Simulation summary

Within MACE-MPA-0 (machine-learned potential), a substitutional S impurity at the O site (S_O) (site 3 of 3) in double perovskite lanthanum zinc titanate (substituted fraction x = 1/24) is found to have a substitution energy of 3.6 eV. Within PBEsol, N substituting for C in Ti3AlC (Cmcm) (1 in 6) is found to have a DOS near E_F (about ±0.4 eV) of 0.685 states/eV per atom. As measured, undoped ZnO (zinc blende, F-43m) has a band gap of 3.27 eV. Within SCAN0, a substitutional Ru impurity at the Zn site (Ru_Zn) in cubic ZnO (zinc oxide) (F-43m) (substituted fraction x = 1/16) (remark: doubtful: the moment doesn't fit the electron count, so bands are partly filled on this k-mesh) is found to have a theoretical largest spacing between adjacent energy levels near the Fermi level of 1.854 eV, a theoretical energy separation between the highest filled and lowest empty states of 0.000 eV, a M_tot per cell of 4.25 μB and a largest single-site spin moment (m_max) of 3.336 μB. The (001) surface of cubic CaInF6 (Fm-3m) (film thickness 8.6 Å) was studied in r2SCAN+D3(BJ), where its work function φ equals 10.2 eV. V6Pb2O (P-3m1) was studied in r2SCAN, where its V/N equals 15 Å³/atom. Ba4HfSn3O12 (R-3m) was studied in PBEsol, where its hole effective mass (harmonic mean over directions) equals 1.620 m_0. Within LDA, the (110) surface of NbPd (P4/mmm) (7.9 Å film) (remark: doubtful: it includes the strain energy of another functional's geometry) is found to have a surface energy γ of 2.9 J m⁻². A neutral Bi-on-Sn antisite (Bi_Sn) in hexagonal Sc4SnBiN2 (P-6m2) (32-atom supercell, elemental reference states) was studied in r2SCAN, where its formation energy equals 0.4 eV.